Crystal & Symmetry & Case & Theory & Remark & Result \\
\hline
Ge(111) covered by 1 ML Cl (one per top Ge atom) & - & etch step (*Ge)2GeCl2 + HCl(g) → (*Ge)GeCl3 + *GeH (HCl breaking the Ge-Ge back bond; once the site has reacted with 1 HCl), 1.25 nm² supercell & RPBE//r2SCAN+rVV10 & r2SCAN+rVV10 missed its lab check on barriers; a barrierless path may exist; a higher saddle may lie on the way; includes the strain of a crowded layer; other bonds change too; the product isn't quite the equation's; the saddle covers only a later part of the step; the saddle covers only part of the step & reverse barrier 1.52 eV \\
organosilicate glass (SiCOH) with two methyl groups to three Si (modelled as Si27C18O45H54) & - & reaction Si-CH3 + H2O → Si-OH + CH4 of one molecule with one Si-CH3 bond, at one 1.84 Å bond picked for a low product, with the attacked Si bonded to 3 O and 1 C, and the leaving C to 3 H and 1 Si at angles of 107°, 112° and 113° to the bond & r2SCAN+rVV10 & this method missed its lab check on reaction energies; the glass is a bond-switching model & reaction Gibbs energy including by-product desorption to the gas phase at 25 °C and 1 bar of each gas -1.31 eV; reaction Gibbs energy including by-product desorption to the gas phase at 400 °C and 1 bar of each gas -1.27 eV; reaction Gibbs energy including by-product desorption to the gas phase at 900 °C and 1 bar of each gas -1.19 eV \\
amorphous In-Ga-Zn oxide (In:Ga:Zn = 4:1:1) & - & Ga atom (bonded to 4 O at 1.82 to 1.85 Å), defect-free, quenched sample 3 & r2SCAN with semicore states & such values missed their lab check; a learned potential made the glass & ⁷¹Ga C_Q 20.7 MHz \\
amorphous In-Zn oxide (In:Zn = 1:3) & - & Zn atom (neighbours O at 1.92, 1.97 and 2.00 Å; nearest metal Zn at 2.49 Å; 2.06 Å from the defect) with the most spin in its sphere at an O vacancy (charge +1; the missing O was bonded to 1 In and 3 Zn; nearest metals Zn at 1.6 Å, In at 2.1 Å, Zn at 2.1 Å, Zn at 2.5 Å and Zn at 3.1 Å) & HSE06 on r2SCAN geometries & not checked against measurements; a learned potential made the glass; it may ionize in a larger cell; the isotropic part lacks core polarization; this form is never the stable one in HSE06 & contact hyperfine coupling to the Zn-67 nucleus 239 MHz; principal value of A(⁶⁷Zn) with the smallest magnitude 228 MHz; ⁶⁷Zn hyperfine principal value (intermediate in magnitude) 231 MHz; zinc-67 principal hyperfine parameter A of largest magnitude 257 MHz \\
an N vacancy near the interface of Si3N4 on the polar faces of GaN & - & 3.3 Å into the GaN from interface 2, the N face, (000-1), of GaN against Si3N4, at a site bonded to 4 Ga & r2SCAN & one site in one model; one charge is only metastable; the same calculation in HSE06 missed its lab check & E_t − E_v (0/-1), GaN 2.40 eV \\
atomic fluorine overlayer on the molybdenum/nitrogen-terminated (001) facet of beta-phase Mo₂N & - & supercell area of 1.08 nm² & RPBE//rev-vdW-DF2 & not checked against measurements; the surface itself rearranges & adlayer formation energy per adsorbate at 16.7/nm², with gas-phase F₂ as the reference state -2.85 eV \\
clean W(110) & - & butanal adsorbed, surface cell area 1.13 nm² & transition-state theory on r2SCAN+rVV10 & - & Arrhenius E_a for molecular desorption at 250 °C 2.74 eV; log10(A_des / s⁻¹) for molecular desorption at 250 °C 18.8; log10(k_des/s⁻¹) for molecular desorption at 150 °C -13.9; log10(k_des/s⁻¹) for molecular desorption at 250 °C -7.7; log10(k_des/s⁻¹) for molecular desorption at 350 °C -3.4; log10(k_des/s⁻¹) for molecular desorption at 450 °C -0.4 \\
bare Pt(111) & - & reaction Si(nPr)(OMe)3 → C6H15O3Si* + H* (by C-H scission; Si(nPr)(OMe)3 = trimethoxy(propyl)silane), 1.07 nm² cell & rev-vdW-DF2//r2SCAN+rVV10 & not checked against measurements; its electronic state is in doubt & ΔE_rxn (separated reactants → adsorbed products, surface annealed) -1.10 eV \\
w-AlN:La with La at 16.7% of cation sites, filling adjacent (0001) cation layers successively & - & fully relaxed Al₄₀La₈N₄₈ supercell & HSE06 & not checked against measurements & cell length a 3.227 Å; c 5.278 Å \\
amorphous indium gallium zinc oxide with an atomic ratio of In:Ga:Zn = 3:1:1 & - & O atom (bonded to 1 In and 2 Ga; 1.79 Å from the defect) at interstitial H (charge +1; as a hydroxyl; nearest metals In at 2.6 Å, In at 2.7 Å, In at 2.8 Å, Ga at 2.8 Å and In at 3.0 Å) & HSE06 on r2SCAN geometries & such values missed their lab check; a learned potential made the glass & ¹⁷O C_Q 3.44 MHz \\
beta-Si₃N₄ & P6₃/m, #176 & aluminum on the silicon site next to a nitrogen vacancy (AlSi–VN), charge 0, on the N site with 3 Si at 1.73 Å, atom: N with 2 Si at 1.69 to 1.70 Å and 1 Al at 1.81 Å, 1.8 Å from the defect & r2SCAN ΔSCF & such values missed their lab check & N 1s binding energy shift with respect to the corresponding site in the pristine bulk -0.73 eV; N 1s XPS chemical shift vs. the mean of all nitrogen sites in the defect-free crystal -0.63 eV; initial-state term of ΔE_B(N 1s) (defective minus perfect crystal, same site) -0.70 eV; final-state relaxation contribution to the N 1s BE shift from the perfect-lattice value at the same site -0.03 eV \\
perovskite SrTiO3 with 1 Zr for Ti in 4 formula units & - & (001) film at +2% biaxial strain, space group P1, pseudocubic axes a ≤ b & PBEsol & not checked against measurements; for one orientation of the dopants & a-axis length 4.026 Å; b lattice parameter 4.026 Å; lattice constant c 3.892 Å; formula-unit volume 63.09 Å3; average bond angle at the anions bridging octahedra 163.9 °; maximum deviation of the cell angles from 90° 0.1 ° \\
RuO₄ on chlorinated monoclinic HfO₂(-111) with 2.3 terminal and 6.9 bridging Cl per nm² & - & molecularly adsorbed at 0.76 per nm² & r2SCAN+rVV10 & - & shortest nonbonded Ru···Cl distance between adsorbate Ru and surface Cl 3.59 Å; maximum adsorption-induced Ru–O bond length change 0.006 Å \\
clean C54-TiSi₂(001) & - & surface Si atom (bonded to 2 Si and 3 Ti, and to O of the adsorbate; 0.1 Å above the adsorbate-free surface's top heavy atom) beside reacted N2O (split into N2 (on Ti) and O (on Si and Ti)), at a coverage of 0.64/nm² & r2SCAN+rVV10 & the thin slab distorts; the surface is metastable, as it has a lower form; other products may be lower & min. Si-Si bond distance 2.51 Å; maximum bond distance r_max(Si–Si) 2.55 Å; smallest bonded Si–Ti distance 2.65 Å; longest Si–Ti bond length 2.85 Å; distance from surface Si to the bonded O atom of the adsorbate 1.67 Å \\
gaseous InH3(SMe2) & - & name: (dimethyl sulfide)trihydridoindium & ωB97X-D3(BJ) & - & energy of zero-point vibrations 2.619 eV \\
In₂O₃:Ga (Ia-3, 6.25% of In sites, [Ga] = 1.9×10²¹ cm⁻³) & - & uncharged dopants in a regular array, each next to 6 oxygen atoms, r2SCAN lattice as before doping, point symmetry -3 at the dopant, SOC ignored & TASK on r2SCAN geometries & not checked against measurements; another form is close in energy, and other methods may prefer it & host-band free-carrier density normalised to the dopant density 0.00 \\
AlN & - & cadmium on the aluminum site (CdAl), total magnetization (μB): 1 for q = 0, 0 for q = -1 & HISS + one-dimensional multiphonon theory with HSE06 coupling & from an extrapolated curve; near or past the s-wave limit, so it only shows fast capture; such values missed their lab check badly, and real capture can be far faster & hole-capture cross section of the -1 charge state at room temperature, direct multiphonon process 2.3e-14 cm² \\
amorphous indium gallium zinc oxide with an atomic ratio of In:Ga:Zn = 2:2:1 & - & O atom (bonded to 2 In and 2 Ga at 1.99 to 2.31 Å), no defects, quench #5 & r2SCAN with semicore states & such values missed their lab check; a learned potential made the glass & ¹⁷O C_Q 1.94 MHz \\
tetragonal GeO₂ & - & interstitial arsenic atom (Asᵢ) & DD-RSH-CAM & a lower state may be missing; the host's gap may be too wide; this method missed its lab check & ε(+/3+) − E_v 4.25 eV; E_c − ε(+/3+) 0.98 eV \\
3R-Nb₂CS₂ & - & r²SCAN geometry & r2SCAN + Boltzmann transport with a constant mean free path & not checked against measurements; without dispersion, so weakly bound layers or chains may lie too far apart & Δρ_⊥/ρ_0 (orbital, averaged over three axes, Bλ = 100 T·nm) 1.5 %; Δρ_⊥/ρ_0 (orbital, averaged over three axes, Bλ = 1000 T·nm) 53 %; longitudinal orbital MR (three-axis average, field × mean free path = 100 T nm) 0.75 %; longitudinal orbital MR (three-axis average, field × mean free path = 1000 T nm) 21 % \\
splitting of adsorbed SiCl₃I into adsorbed SiCl₂I and one chlorine adatom on the silicon-terminated (10-11) plane of hexagonal MoSi₂ & - & - & rev-vdW-DF2 & the surface itself rearranges & length of the breaking Si-Cl bond in the transition state 2.35 Å; magnitude of the TS imaginary frequency with the slab atoms held fixed 82 cm-1; total net Bader charge of the adsorbed species in the TS geometry -0.41 e; zero-point energy correction to the forward activation energy -0.03 eV \\
reaction Ru(cymene)* → Ru* + cymene* on Ru(0001) & - & cymene: p-cymene & harmonic transition-state theory on optB88-vdW//rev-vdW-DF2 & the same calculation in rev-vdW-DF2 missed its lab check on barriers; the saddle has no imaginary mode on a rigid slab & log10 of the forward rate coefficient in s⁻¹ at 200 °C 3.0; log10 of the forward rate coefficient in s⁻¹ at 300 °C 4.5; log10 of the forward rate coefficient in s⁻¹ at 400 °C 5.6; log10 of the reverse rate coefficient in s⁻¹ per surface site at 300 °C, for unit coverages of the reacting species 4.0 \\
Sr–Ru pair (neutral atoms, isolated) & - & lowest electronic state found, head-on collision, vs. center-of-mass energy & scalar-relativistic ωB97M-V & not checked against measurements & minimum approach distance at an energy of 1 eV 1.879 Å; minimum approach distance at an energy of 3 eV 1.751 Å; minimum approach distance at an energy of 10 eV 1.573 Å; minimum approach distance at an energy of 30 eV 1.373 Å; minimum approach distance at an energy of 100 eV 1.128 Å; minimum approach distance at an energy of 300 eV 0.905 Å \\
an isolated pair of neutral Si and V atoms & - & lowest electronic state found, relative to the separate atoms & scalar-relativistic ωB97M-V & not checked against measurements & interaction potential at an internuclear distance of 1.6 Å 2.918 eV; interaction potential at an internuclear distance of 1.8 Å -0.016 eV; interaction potential at an internuclear distance of 2 Å -1.133 eV \\
amorphous InGaZnO4 & - & Zn atom (neighbours O at 1.91, 2.06, 2.06 and 2.22 Å; H at 1.61 Å; nearest metal In at 2.94 Å; 1.61 Å from the defect) at interstitial H (charge 0; as H on metal; nearest metals Zn at 1.6 Å, In at 2.0 Å, Zn at 2.5 Å, Zn at 2.7 Å and Ga at 3.0 Å) & HSE06 on r2SCAN geometries & a learned potential made the glass; the structure isn't a minimum in HSE06; the isotropic part lacks core polarization; this form is never the stable one in HSE06 & contact hyperfine coupling to the Zn-67 nucleus -5.4 MHz; principal value of A(⁶⁷Zn) with the smallest magnitude -11.9 MHz; ⁶⁷Zn hyperfine principal value (intermediate in magnitude) 17.0 MHz; zinc-67 principal hyperfine parameter A of largest magnitude -21.2 MHz \\
Si-Cl cleavage by H2O(l) in SiH₃-Cl & - & in neat water with 3 additional explicit waters, associative route & r2SCAN-D4/SMD//B3LYP-D4 & this method missed its lab check; no saddle was found, so a constrained structure stands in for it & ΔG_TS1 relative to the sum of the isolated reactants (Si–O bond making, T = 25 °C) 20.2 kJ mol⁻¹ \\
the gas-phase dissociation TeH(OMe)⁻ → TeH⁻ + OCH3 & - & - & ωB97M-V//ωB97X-D3(BJ) & not checked against measurements & energy of dissociation at 0 K 0.68 eV \\
one Ni atom on free-standing monolayer InSe with one Se vacancy in the upper face & - & where it lands from above & r2SCAN+rVV10 & - & Q_B(Ni) -0.02 e; site-projected moment of Ni (Hirshfeld scheme) 0.00 μ_B; total spin magnetic moment 0 μ_B; nearest-neighbor Ni–Se distance 2.25 Å; nearest-neighbor Ni–In distance 2.50 Å \\
amorphous In-Ga-Zn oxide (In:Ga:Zn = 5:1:6) & - & O atom (bonded to 3 In and 1 Zn; 3.88 Å from the defect) at interstitial H (charge -1; as H on metal; nearest metals In at 1.9 Å, Zn at 1.9 Å, Zn at 2.4 Å, In at 2.5 Å and Ga at 3.2 Å) & r2SCAN & such values missed their lab check; a learned potential made the glass; usually not the lowest form at this charge & ¹⁷O C_Q -1.73 MHz; η_Q 0.81 \\
RuH(PF₃)₄⁺ formation from gaseous RuH₂(PF₃)₄⁺ by neutral loss of H & - & - & ωB97M-V//ωB97X-D3(BJ) & not checked against measurements & energy of dissociation at 0 K 1.47 eV \\
Zn–In pair (neutral atoms, isolated) & - & lowest electronic state found, head-on collision, vs. center-of-mass energy & scalar-relativistic Hartree-Fock & not checked against measurements & minimum approach distance at an energy of 1000 eV 0.628 Å; minimum approach distance at an energy of 3000 eV 0.4538 Å \\
O vacancy near the interface of amorphous HfO₂ on single-layer MoS₂ & - & a-HfO₂ side, 4.2 Å from interface 1, site with 3 Hf nearest neighbors & HSE06+D3(BJ) & one site in one model & net magnetic moment (spin only) in charge state +1 1 μ_B; d(Hf–Hf), shortest across the vacancy in the +1 charge state 3.43 Å; peak single-atom spin from Hirshfeld population analysis, on Hf, in the +1 charge state 0.30 μ_B \\